Simulation summary

Au3Sn2Bi2(110) in C2/m, slab thickness = 12.1 Å by r2SCAN => surface formation energy 0.60 J m-2
LaAuAs in P3m1, (11-20) surface, 8.8 Å film by r2SCAN (remark: doubtful: it includes the strain energy of another functional's geometry) => surface formation energy 0.81 J m-2
TiCoSi(010) in P2_1/m, slab thickness = 5.5 Å by PET-OMat-S (machine-learned potential) => surface formation energy 2.49 J m-2
Zr3RhPd2Al3(10-10) in P-62m, slab thickness = 6.2 Å by PBEsol => surface formation energy 2.13 J m-2
Ti4InSiC2(11-20) in P-6m2, slab thickness = 7.7 Å by r2SCAN => surface formation energy 2.36 J m-2
PbGeTeO6 in P312, (11-20) surface, 7.7 Å film by LDA (remark: doubtful: it includes the strain energy of another functional's geometry) => surface formation energy 1.40 J m-2
KCuTe(11-20) in P-6m2, slab thickness = 15.4 Å by LDA (remark: doubtful: it includes the strain energy of another functional's geometry) => surface formation energy 0.46 J m-2
CoPTe(010) in P2_1/c, slab thickness = 11.5 Å by LDA (remark: doubtful: it includes the strain energy of another functional's geometry) => surface formation energy 1.35 J m-2